Simulation summary

With DFT (PBEsol), we obtain for Al substituting for Pt (next to 12 Pt) in Pt₇Pd (Fm-3m, No. 225) (1 out of 28) a substitutional energy of -2.81 eV.
With N12, we obtain for Cd substituting for Mn (site 1 of 2) in CoMn2TiO6 (R3) (1 in 8) (remark: doubtful) a substitutional energy of 2.15 eV.
With DFT (PBEsol), we obtain for As substituting for Se (site 2 of 5) in Cd₅ZnSe₅Te (P1, No. 1) (1 out of 10) a substitutional energy of 1.90 eV.
Calculations on Sb substituting for Se in NaSe (disodium diselenide) (P6₃/mmc, No. 194) (1 out of 16) with hybrid DFT (HSE06) (remark: doubtful: it includes the strain energy of another functional's geometry) yield a substitutional energy of 1.95 eV.
With r2SCAN+D3(BJ)-ATM, we obtain for S substituting for Te (site 2 of 3) in ordered ZnSe₀.₅Te₀.₅ (Cm, No. 8) (1 out of 9) a substitutional energy of -0.78 eV.
Calculations on Ga substituting for Ge in Ti₄Co₇Ge₆ (Im-3m, No. 229) (1 out of 12) with PET-OMAD-S (machine-learned potential) yield a substitutional energy of 0.43 eV.
Calculations on I substituting for S (site 2 of 3) in Pb₆S₅Se (P-3m1, No. 164) (1 out of 15) with DFT (PBEsol) yield a substitutional energy of 0.50 eV.
With vdW-DF-C09, we obtain for Au substituting for Hf in Hf₂S (dihafnium sulfide) (P6₃/mmc, No. 194) (1 out of 16) (remark: doubtful: it includes the strain energy of another functional's geometry) a substitutional energy of 1.14 eV.
Calculations on N substituting for S in ordered KLiS₀.₅Se₀.₅ (P4mm, No. 99) (1 out of 4) with hybrid DFT (HSE06) yield a substitutional energy of 5.35 eV.
Calculations on Pb substituting for In (10-fold site) in Ag₄In₅ (C2/m, No. 12) (1 out of 15) with SCAN+rVV10 (remark: doubtful: it includes the strain energy of another functional's geometry) yield a substitutional energy of 0.10 eV.
With DFT-LDA, we obtain for Pb substituting for Ag (site 2 of 2) in MgAg₂SnSe₄ (I-4, No. 82) (1 out of 8) (remark: doubtful: it includes the strain energy of another functional's geometry) a substitutional energy of 0.54 eV.
Calculations on Pb substituting for Ag in HfCo₄Ag (F-43m, No. 216) (1 out of 4) with vdW-DF-cx (remark: doubtful: it includes the strain energy of another functional's geometry) yield a substitutional energy of 0.51 eV.
Calculations on Mg substituting for Ca (next to 6 Ca and 8 Pd) in Ca3LaPd4 (P4/mmm) (1 in 12) with PET-OMAD-S (machine-learned potential) yield a substitutional energy of 0.12 eV.
With MS-B86bl, we obtain for Bi substituting for Si in beta1-trinickel silicide (1 out of 8) a substitutional energy of 3.23 eV.
Calculations on Os substituting for Fe in ScCoFeSi₂ (I-4m2, No. 119) (1 out of 5) with DFT (r2SCAN) yield a substitutional energy of -0.44 eV.
Calculations on Ir substituting for Sn in LiNbO3-type ZnSnO3 (R3c) (1 in 8) with SevenNet-l3i5 (machine-learned potential) yield a substitutional energy of 3.68 eV.
Calculations on Ni substituting for Ir in B2 IrAl (Pm-3m) (1 in 16) with DFT (r2SCAN) (remark: doubtful) yield a substitutional energy of 0.86 eV.
With r2SCAN+D4, we obtain for Cl substituting for Se (next to 4 Zn) in CdZn₂Se₂Te (Cm, No. 8) (1 out of 12) (remark: doubtful) a substitutional energy of 1.28 eV.
Calculations on La substituting for Zr in ZrNbO₄F (P222₁, No. 17) (1 out of 4) with DFT-LDA (remark: doubtful: it includes the strain energy of another functional's geometry) yield a substitutional energy of 2.37 eV.
Calculations on Y substituting for Nb in A15 triniobium germanide (Pm-3n, No. 223) (1 out of 24) with mBEEF (remark: doubtful: it includes the strain energy of another functional's geometry) yield a substitutional energy of 1.55 eV.
With SevenNet-0 (machine-learned potential), we obtain for Al substituting for Co in ScFeCo₂C (P4/mmm, No. 123) (1 out of 12) a substitutional energy of 0.26 eV.
Calculations on Ni substituting for B in CuBS₂ (I-42d, No. 122) (1 out of 10) with DFT (r2SCAN) yield a substitutional energy of 0.37 eV.
With DFT (PBEsol), we obtain for N substituting for Ge (site 2 of 4) in SnGe₅ (C222₁, No. 20) (1 out of 20) (remark: doubtful: it relaxed to a cell whose proportions differ from the given one's by over 8%) a substitutional energy of 1.88 eV.
With hybrid DFT (HSE06), we obtain for Si substituting for P (site 2 of 4) in ordered In₀.₂₅Ga₀.₇₅P₀.₇₅As₀.₂₅ (Cm, No. 8) (1 out of 12) (remark: doubtful: it includes the strain energy of another functional's geometry) a substitutional energy of 2.19 eV.
Calculations on Ga substituting for Pb in K2Pb2O3 (I213) (1 in 8) with SCAN (remark: doubtful: it includes the strain energy of another functional's geometry) yield a substitutional energy of -0.09 eV.
Calculations on Mg substituting for Bi (next to 6 Te) in Bi3Te2S (P-3m1) (1 in 18) with rVV10 (remark: doubtful) yield a substitutional energy of -0.95 eV.
With r2SCAN+SOC, we obtain for Pb substituting for Sn (site 1 of 3) in Zn₃Al₂Sn₃N₈ (Pm, No. 6) (1 out of 6) (remark: doubtful: it includes the strain energy of another functional's geometry) a substitutional energy of 1.98 eV.
Calculations on As substituting for S in AgCu₂GaS₄ (I-42m, No. 121) (1 out of 16) with DFT (r2SCAN) yield a substitutional energy of 1.18 eV.
With r2SCAN+rVV10, we obtain for W substituting for Mg (3-fold site) in hexagonal magnesium boronitride (1 out of 24) a substitutional energy of 4.89 eV.
With mBEEF, we obtain for Sn substituting for Al in Ga₅AlAs₂Sb₄ (Pm, No. 6) (1 out of 4) (remark: doubtful: it includes the strain energy of another functional's geometry) a substitutional energy of 1.10 eV.
Calculations on Se substituting for S (site 2 of 7) in TiSn₃S₇Te (P3m1, No. 156) (1 out of 21) with MS-B86bl (remark: doubtful: it includes the strain energy of another functional's geometry) yield a substitutional energy of 0.07 eV.
Calculations on N substituting for P (next to 4 Ga) in In₂Ga₄P₅As (R3, No. 146) (1 out of 10) with DFT (r2SCAN) yield a substitutional energy of 1.61 eV.